First-principles data

At the LDA level, Na2NiAs2 (space group Cmcm) shows a volume per atom of 19.4 Å3/atom.